* theta-aluminum oxide (C2/m, no. 12), H–vacancy complex (H_{i}–V_{Al}), charge -1, spin 1/2, on the Al site with 4 O at a mean 1.77 Å, about Cs symmetry, nucleus: Al with 6 O at 1.85 to 2.04 Å, 1.89 Å from the atom with the most spin, mean of 2 alike: DD-PBE0 on HSE06 geometries (remark: the isotropic part lacks core polarization) isotropic hyperfine parameter a for ²⁷Al -24.8 MHz, ²⁷Al dipolar hyperfine coupling b (A_∥ = a_iso + 2b) 1.21 MHz
* wurtzite AlN (P63mc), Zr on Al's site next to a vacancy of Al, charge 0, spin 1, about Cs symmetry, nucleus: Al with 4 N at 1.87 to 1.89 Å, 1.89 Å from the atom with the most spin, mean of 2 alike: DD-PBE0 on HSE06 geometries (remark: the isotropic part lacks core polarization) isotropic hyperfine parameter a for ²⁷Al -12.8 MHz, ²⁷Al dipolar hyperfine coupling b (A_∥ = a_iso + 2b) 0.65 MHz